First-principles data

We ran r2SCAN+rVV10 on a P atom (in F4P; bonded to 4 F, and to O of the surface) of reacted PF5 (split into F4HOP (with OH from the slab, with no bond to the surface) and F (on Si)) on α-cristobalite SiO2(101) with 4.9 Q³ silanols/nm² (coverage 0.61 per nm²) (remark: other products may be lower) and found that its shortest P-F bond distance is 1.55 Å, its max. P-F bond distance is 1.61 Å, its distance from adsorbate P to the bonded surface O atom is 1.57 Å and its z coordinate relative to the highest non-hydrogen atom of the slab without adsorbate is 2.6 Å.